Calculated properties

ensemble Monte Carlo (on r²SCAN's valleys corrected by HSE06) predicts that Cu2Ga2Se3S [C2] has a drop in electron drift velocity from its peak to its value at twice the peak field of 32 %, a peak drift velocity v_p of electrons of 1.80 10⁷ cm/s, a field strength at which the electron drift velocity rises to 90% of its maximum of 12 kV/cm, an electron drift mobility in the field direction from Monte Carlo simulation of 1900 cm² V⁻¹ s⁻¹, an electric field at peak electron drift velocity of 16 kV/cm and an average carrier energy for electrons under a 100 kV/cm applied field of 0.782 eV.

ensemble Monte Carlo (on r²SCAN's valleys corrected by HSE06) predicts that Cu2MgSiSeS3 [Cm] has a drop in electron drift velocity from its peak to its value at twice the peak field of 27 %, a peak drift velocity v_p of electrons of 1.46 10⁷ cm/s, a field strength at which the electron drift velocity rises to 90% of its maximum of 40 kV/cm, an electron drift mobility in the field direction from Monte Carlo simulation of 570 cm² V⁻¹ s⁻¹, an electric field at peak electron drift velocity of 59 kV/cm and an average carrier energy for electrons under a 100 kV/cm applied field of 0.305 eV.

ensemble Monte Carlo (on r²SCAN's valleys corrected by HSE06) gives CaCd2Te3 [Cc] a drop in electron drift velocity from its peak to its value at twice the peak field of 31 %, a peak drift velocity v_p of electrons of 1.12 10⁷ cm/s, a field strength at which the electron drift velocity rises to 90% of its maximum of 26 kV/cm, an electron drift mobility in the field direction from Monte Carlo simulation of 440 cm² V⁻¹ s⁻¹, an electric field at peak electron drift velocity of 34 kV/cm and an average carrier energy for electrons under a 100 kV/cm applied field of 0.699 eV.

ensemble Monte Carlo (on r²SCAN's valleys corrected by HSE06) gives MgHgSi2P4 [I-4] (remark: with couplings borrowed from higher states) a drop in electron drift velocity from its peak to its value at twice the peak field of 12 %, a peak drift velocity v_p of electrons of 1.09 10⁷ cm/s, a field strength at which the electron drift velocity rises to 90% of its maximum of 38 kV/cm, an electron drift mobility in the field direction from Monte Carlo simulation of 480 cm² V⁻¹ s⁻¹, an average carrier energy for electrons under a 100 kV/cm applied field of 0.232 eV and an average electron velocity over the first 50 nm at 100 kV/cm of 1.31 10⁷ cm/s.

ensemble Monte Carlo (on r²SCAN's valleys corrected by HSE06) gives stannite-type Cu2ZnGeS4 a drop in electron drift velocity from its peak to its value at twice the peak field of 13 %, a peak drift velocity v_p of electrons of 1.16 10⁷ cm/s, a field strength at which the electron drift velocity rises to 90% of its maximum of 20 kV/cm, an electron drift mobility in the field direction from Monte Carlo simulation of 840 cm² V⁻¹ s⁻¹, an average carrier energy for electrons under a 100 kV/cm applied field of 0.255 eV and an average electron velocity over the first 50 nm at 100 kV/cm of 1.39 10⁷ cm/s.

ensemble Monte Carlo (on r²SCAN's valleys corrected by HSE06) gives Zn3Al2Se6 [R3] a drop in electron drift velocity from its peak to its value at twice the peak field of 35 %, a peak drift velocity v_p of electrons of 1.57 10⁷ cm/s, a field strength at which the electron drift velocity rises to 90% of its maximum of 33 kV/cm, an electron drift mobility in the field direction from Monte Carlo simulation of 530 cm² V⁻¹ s⁻¹, an electric field at peak electron drift velocity of 44 kV/cm and an average carrier energy for electrons under a 100 kV/cm applied field of 0.564 eV.

ensemble Monte Carlo (on r²SCAN's valleys corrected by HSE06) predicts that Al2AsP [I-42d] has a drop in electron drift velocity from its peak to its value at twice the peak field of 14 %, a peak drift velocity v_p of electrons of 1.44 10⁷ cm/s, a field strength at which the electron drift velocity rises to 90% of its maximum of 64 kV/cm, an electron drift mobility in the field direction from Monte Carlo simulation of 630 cm² V⁻¹ s⁻¹, an average carrier energy for electrons under a 100 kV/cm applied field of 0.194 eV and an average electron velocity over the first 50 nm at 100 kV/cm of 1.48 10⁷ cm/s.

ensemble Monte Carlo (on r²SCAN's valleys corrected by HSE06) gives zinc-blende AlP a drop in electron drift velocity from its peak to its value at twice the peak field of 14 %, a peak drift velocity v_p of electrons of 1.53 10⁷ cm/s, a field strength at which the electron drift velocity rises to 90% of its maximum of 75 kV/cm, an electron drift mobility in the field direction from Monte Carlo simulation of 670 cm² V⁻¹ s⁻¹, an average carrier energy for electrons under a 100 kV/cm applied field of 0.156 eV and an average electron velocity over the first 50 nm at 100 kV/cm of 1.47 10⁷ cm/s.

ensemble Monte Carlo (on r²SCAN's valleys corrected by HSE06) gives Mg2ZnS3 [Cc] a drop in electron drift velocity from its peak to its value at twice the peak field of 22 %, a peak drift velocity v_p of electrons of 1.73 10⁷ cm/s, a field strength at which the electron drift velocity rises to 90% of its maximum of 98 kV/cm, an electron drift mobility in the field direction from Monte Carlo simulation of 320 cm² V⁻¹ s⁻¹, an electric field at peak electron drift velocity of 140 kV/cm and an average carrier energy for electrons under a 100 kV/cm applied field of 0.129 eV.

ensemble Monte Carlo (on r²SCAN's valleys corrected by HSE06) predicts that InSnS3 [P-31m] (remark: with the atoms held under strain) has a drop in electron drift velocity from its peak to its value at twice the peak field of 33 %, a peak drift velocity v_p of electrons of 1.664 10⁷ cm/s, a field strength at which the electron drift velocity rises to 90% of its maximum of 37 kV/cm, an electron drift mobility in the field direction from Monte Carlo simulation of 490 cm² V⁻¹ s⁻¹, an electric field at peak electron drift velocity of 50 kV/cm and an average carrier energy for electrons under a 100 kV/cm applied field of 0.623 eV.

ensemble Monte Carlo (on r²SCAN's valleys corrected by HSE06) predicts that LiNbO3-type MgSnO3 has a drop in electron drift velocity from its peak to its value at twice the peak field of 28 %, a peak drift velocity v_p of electrons of 2.39 10⁷ cm/s, a field strength at which the electron drift velocity rises to 90% of its maximum of 400 kV/cm, an electron drift mobility in the field direction from Monte Carlo simulation of 260 cm² V⁻¹ s⁻¹, an electric field at peak electron drift velocity of 550 kV/cm and an average carrier energy for electrons under a 300 kV/cm applied field of 0.111 eV.

ensemble Monte Carlo (on r²SCAN's valleys corrected by HSE06) predicts that MgZn2P2 [P-3m1] (remark: with couplings borrowed from higher states) has a drop in electron drift velocity from its peak to its value at twice the peak field of 26 %, a peak drift velocity v_p of electrons of 1.34 10⁷ cm/s, a field strength at which the electron drift velocity rises to 90% of its maximum of 68 kV/cm, an electron drift mobility in the field direction from Monte Carlo simulation of 300 cm² V⁻¹ s⁻¹, an electric field at peak electron drift velocity of 98 kV/cm and an average carrier energy for electrons under a 100 kV/cm applied field of 0.264 eV.

ensemble Monte Carlo (on r²SCAN's valleys corrected by HSE06) predicts that MgZn2Se3 [Cc] has a drop in electron drift velocity from its peak to its value at twice the peak field of 34 %, a peak drift velocity v_p of electrons of 1.80 10⁷ cm/s, a field strength at which the electron drift velocity rises to 90% of its maximum of 36 kV/cm, an electron drift mobility in the field direction from Monte Carlo simulation of 570 cm² V⁻¹ s⁻¹, an electric field at peak electron drift velocity of 46 kV/cm and an average carrier energy for electrons under a 100 kV/cm applied field of 1.025 eV.

ensemble Monte Carlo (on r²SCAN's valleys corrected by HSE06) predicts that Ga2SeS [P-6m2] has a drop in electron drift velocity from its peak to its value at twice the peak field of 13 %, a peak drift velocity v_p of electrons of 0.68 10⁷ cm/s, a field strength at which the electron drift velocity rises to 90% of its maximum of 160 kV/cm, an electron drift mobility in the field direction from Monte Carlo simulation of 68 cm² V⁻¹ s⁻¹, an average carrier energy for electrons under a 20 kV/cm applied field of 0.040 eV and an average electron velocity over the first 50 nm at 20 kV/cm of 0.12 10⁷ cm/s.

ensemble Monte Carlo (on r²SCAN's valleys corrected by HSE06) predicts that Ag2AlBS4 [I-4] has a drop in electron drift velocity from its peak to its value at twice the peak field of 19 %, a peak drift velocity v_p of electrons of 1.43 10⁷ cm/s, a field strength at which the electron drift velocity rises to 90% of its maximum of 53 kV/cm, an electron drift mobility in the field direction from Monte Carlo simulation of 450 cm² V⁻¹ s⁻¹, an average carrier energy for electrons under a 100 kV/cm applied field of 0.229 eV and an average electron velocity over the first 50 nm at 100 kV/cm of 1.66 10⁷ cm/s.

ensemble Monte Carlo (on r²SCAN's valleys corrected by HSE06) predicts that MgCdZn2Se4 [I-42m] has a drop in electron drift velocity from its peak to its value at twice the peak field of 31 %, a peak drift velocity v_p of electrons of 1.80 10⁷ cm/s, a field strength at which the electron drift velocity rises to 90% of its maximum of 31 kV/cm, an electron drift mobility in the field direction from Monte Carlo simulation of 620 cm² V⁻¹ s⁻¹, an electric field at peak electron drift velocity of 40 kV/cm and an average carrier energy for electrons under a 100 kV/cm applied field of 1.087 eV.